## CaY2ZrO6 in R3, niobium incorporated on the zirconium sublattice (Nb(Zr))
r2SCAN with HSE06 band edges results
FWHM at room temperature of the luminescence from hole capture by a centre of charge 0: 0.71 eV